When Ni₇CoNb₃ [Cm] is calculated with DFT-PBE, the mean interatomic distance between cobalt and its 12 nearest neighbouring atoms is 2.593 angstrom and the mean interatomic distance between nickel and its 12 nearest neighbouring atoms is 2.612 angstrom.